First-principles data

Q: What does r²SCAN with the coupling to phonons give for Pt5Ge (space group C2/m)?
A: The Sommerfeld coefficient γ in r2SCAN is 11.95 mJ/(mol K²).

Q: What does r²SCAN with the coupling to phonons give for PrPdAl (space group P-62m, hexagonal)?
A: The Sommerfeld coefficient γ in r2SCAN is 6.19 mJ/(mol K²).

Task: estimate the r²SCAN with the coupling to phonons result for AcSi3 (space group P63/mmc, hexagonal).
Answer: Sommerfeld coefficient γ in r2SCAN 5.40 mJ/(mol K²)

Task: estimate the r²SCAN with the coupling to phonons result for LaCuSbO (space group P4/nmm).
Answer: Sommerfeld coefficient γ in r2SCAN 4.76 mJ/(mol K²)

Task: estimate the r²SCAN with the coupling to phonons result for Pr2Ni2In (space group P4/mbm, tetragonal).
Answer: Sommerfeld coefficient γ in r2SCAN 11.46 mJ/(mol K²)

Task: estimate the r²SCAN with the coupling to phonons result for Ba2N (space group R-3m).
Answer: Sommerfeld coefficient γ in r2SCAN 7.28 mJ/(mol K²)

Task: estimate the r²SCAN with the coupling to phonons result for Zr3CBi (space group Cmcm, orthorhombic).
Answer: Sommerfeld coefficient γ in r2SCAN 7.30 mJ/(mol K²)

Q: What does r²SCAN with the coupling to phonons give for Ba2AuIn5 (space group Cmcm, orthorhombic)?
A: The Sommerfeld coefficient γ in r2SCAN is 9.71 mJ/(mol K²).

Task: estimate the r²SCAN with the coupling to phonons result for AuAs2 (space group Pa-3, cubic).
Answer: Sommerfeld coefficient γ in r2SCAN 4.02 mJ/(mol K²)

Task: estimate the r²SCAN with the coupling to phonons result for Ba3Ag2Au3 (space group Cmcm, orthorhombic).
Answer: Sommerfeld coefficient γ in r2SCAN 10.13 mJ/(mol K²)

Q: What does r²SCAN with the coupling to phonons give for Pb2La4ICl2 (space group P-3m1)?
A: The Sommerfeld coefficient γ in r2SCAN is 7.37 mJ/(mol K²).

Task: estimate the r²SCAN with the coupling to phonons result for tantalum digermanide (TaGe2) (space group P6222, hexagonal).
Answer: Sommerfeld coefficient γ in r2SCAN 4.73 mJ/(mol K²)

Task: estimate the r²SCAN with the coupling to phonons result for Ta2Mo (space group I4/mmm).
Answer: Sommerfeld coefficient γ in r2SCAN 11.82 mJ/(mol K²)

Q: What does r²SCAN with the coupling to phonons give for Sc5AsSe4 (space group Immm, orthorhombic)?
A: The Sommerfeld coefficient γ in r2SCAN is 20.89 mJ/(mol K²).

Task: estimate the r²SCAN with the coupling to phonons result for Sc5Ge3 (space group P63/mcm, hexagonal).
Answer: Sommerfeld coefficient γ in r2SCAN 13.24 mJ/(mol K²)

Q: What does r²SCAN with the coupling to phonons give for AuCu3-type YIn3?
A: The Sommerfeld coefficient γ in r2SCAN is 7.41 mJ/(mol K²).

Task: estimate the r²SCAN with the coupling to phonons result for Y2MoRu3 (space group P63/mmc, hexagonal).
Answer: Sommerfeld coefficient γ in r2SCAN 19.52 mJ/(mol K²)

Q: What does r²SCAN with the coupling to phonons give for Ca3IrSi3 (space group Cmcm, orthorhombic)?
A: The Sommerfeld coefficient γ in r2SCAN is 9.38 mJ/(mol K²).

Task: estimate the r²SCAN with the coupling to phonons result for Sc6CN2 (space group C2/m, monoclinic).
Answer: Sommerfeld coefficient γ in r2SCAN 13.60 mJ/(mol K²)

Q: What does r²SCAN with the coupling to phonons give for Sr2Ho3Se6 (space group C2/m, monoclinic)?
A: The Sommerfeld coefficient γ in r2SCAN is 7.88 mJ/(mol K²).

Task: estimate the r²SCAN with the coupling to phonons result for PmZn3 (space group P63/mmc, hexagonal).
Answer: Sommerfeld coefficient γ in r2SCAN 8.64 mJ/(mol K²)

Q: What does r²SCAN with the coupling to phonons give for Rb6KO (space group C2/c, monoclinic)?
A: The Sommerfeld coefficient γ in r2SCAN is 12.18 mJ/(mol K²).

Q: What does r²SCAN with the coupling to phonons give for PrIr3B2 (space group P6/mmm)?
A: The Sommerfeld coefficient γ in r2SCAN is 10.72 mJ/(mol K²).

Task: estimate the r²SCAN with the coupling to phonons result for Zr2InN (space group P63/mmc).
Answer: Sommerfeld coefficient γ in r2SCAN 5.49 mJ/(mol K²)